{"formula": "NbCo2Pt", "sg": "P4/mmm", "xc": "PBEsol", "bulk modulus K [GPa]": 266}
{"formula": "strontium thioaluminate", "sg": "I422, tetragonal", "xc": "PBEsol", "bulk modulus K [GPa]": 40}
{"formula": "Ag₃BiSe₄", "sg": "P-43m, cubic", "xc": "PET-MAD-S 1.6 (machine-learned potential)", "bulk modulus K [GPa]": 44}
{"formula": "IrRu₄Ag₃", "sg": "P3m1, trigonal", "xc": "PET-OMat-S (machine-learned potential)", "bulk modulus K [GPa]": 178}